First-principles data

When CuKCs2F6 double perovskite is calculated with MACE-MPA-0 (machine-learned potential), the frequency of the lowest Γ-point optical mode (negative values denote imaginary frequencies) is 56.32 cm⁻¹.
We ran SevenNet-l3i5 (machine-learned potential) on hexagonal Zr2Ta3Sc (space group P-62m, no. 189) (remark: without LO-TO splitting) and found that its maximum zone-center phonon frequency (no LO-TO splitting) is 214 cm⁻¹.
We ran DFT (r2SCAN) on Sn2GeSi (space group Fmm2) (-0.5% biaxial strain in the (100) plane) and found that its lattice parameter along the a axis is 4.257 Å, its b-axis length is 10.97 Å, its c is 10.01 Å, its volumetric mass density is 4.803 g/cm^3, its nearest-neighbor distance averaged over all atoms is 2.543 Å and its minimum first-shell coordination distance d_min of Si is 2.472 Å.
We ran MACE-MPA-0 (machine-learned potential) on C54 Al2Ru (-1.5% [010] uniaxial strain) and found that its E(ε) − E(0) is 2.894 meV atom⁻¹ and its uniaxial tensile stress (negative in compression) is -4.522 GPa.
We ran DFT-LDA on tetragonal MnNiCaGe2 (space group I-4m2, no. 119) (remark: doubtful) and found that its ΔH_f is -0.47 eV per atom.
When kesterite CZGS (space group I-4, no. 82) (+3% biaxial (100) strain at constant perpendicular cell length) is calculated with PET-OMAD-S+D3(BJ) (machine-learned potential), the E(ε) − E(0) is 17.67 meV atom⁻¹ and the mean in-plane stress σ_∥ (positive = tensile) is 5.002 GPa.
We ran WC on rhombohedral SnGeSeTe (space group R3m, no. 160) and found that its conduction-band effective mass is 0.34 m₀.
We ran HISS on orthorhombic HgMg3S4 (space group Cmmm, no. 65) (strained +5.4% in shear between [100] and [010]) and found that its frequency of the lowest Γ-point optical mode (negative values denote imaginary frequencies) is 60.64 cm⁻¹.